Simulation summary

Formula & Symmetry & Case & Theory & Remark & m$_{e}$* [m0] \\
\hline
trigonal InSe$_{3}$Y & P3m1, No. 156 & - & HSE06+D3(BJ) & - & 0.19 \\
trigonal GaHgITe & P3m1, No. 156 & - & LDA & - & 0.11 \\
monoclinic Al$_{4}$As$_{6}$GaIn & Cm, No. 8 & - & r2SCAN & doubtful & 0.32 \\
monoclinic Pt$_{2}$S$_{10}$Sn$_{3}$ & C2/m, No. 12 & ultrathin sheet, N = 2 layers & r2SCAN+rVV10 & - & 0.90 \\
At2Br & C2 & sheet, 1 layer & r2SCAN+D3(BJ) & - & 5.53 \\
monoclinic Br$_{6}$Ca$_{2}$Hg & C2/m, No. 12 & ultrathin sheet, 1L nanosheet & rVV10 & - & 0.76 \\
trigonal Br$_{2}$ClCs$_{3}$ & P$\bar{3}$m1, No. 164 & - & r2SCAN+SOC & - & 0.40 \\
tetragonal As$_{4}$BeMgSn$_{2}$ & I$\bar{4}$, No. 82 & - & mBEEF & - & 0.09 \\
orthorhombic AlCdInO$_{4}$ & Imma, No. 74 & - & SCAN+rVV10 & - & 0.25 \\
HfSn2S4Se2 & C2/m & sheet, 3 layers & BEEF-vdW & - & 0.69 \\
triclinic Hg$_{4}$Mg$_{2}$SSe$_{5}$ & P1, No. 1 & - & r2SCAN & - & 0.06 \\
monoclinic ordered ScSbSe$_{1.5}$Te$_{1.5}$ & Cm, No. 8 & - & r2SCAN+D3(BJ) & - & 0.45 \\
MgPb2S2Se & P3m1 & - & r2SCAN & - & 0.29 \\
monoclinic ordered In$_{0.25}$Al$_{0.75}$P$_{0.75}$As$_{0.25}$ & Pm, No. 6 & - & MS2 & - & 0.42 \\
orthorhombic ordered Mg$_{0.5}$Zn$_{0.5}$GaAlO$_{4}$ & Imm2, No. 44 & - & vdW-DF-cx & - & 0.29 \\
rhombohedral scandium(III) telluride & R$\bar{3}$, No. 148 & - & PBEsol & doubtful: the gap is so narrow that the bands may be inverted & 0.91 \\
K4AuCuAsP & Cm & - & vdW-DF-C09 & - & 0.33 \\
orthorhombic Al$_{5}$NP$_{4}$ & Imm2, No. 44 & - & PBEsol & - & 0.41 \\
monoclinic F$_{6}$Mn$_{2}$Sr & C2/m, No. 12 & - & r2SCAN+rVV10 & not the ground state & 0.57 \\
Sn2InSbTe5 & Cmc21 & - & r2SCAN+rVV10 & - & 0.26 \\
tetragonal FH$_{3}$K$_{4}$ & I4/mmm, No. 139 & - & r2SCAN & - & 0.81 \\
tetragonal Al$_{4}$AsBiP$_{2}$ & I$\bar{4}$, No. 82 & - & MS-PBEl & - & 0.26 \\
monoclinic ordered Mg$_{0.5}$Zn$_{0.5}$Sn$_{2}$O$_{3}$ & Cm, No. 8 & - & LDA & - & 0.51 \\
orthorhombic AtBr$_{2}$Cl & Cmc2$_{1}$, No. 36 & - & LDA & - & 0.30 \\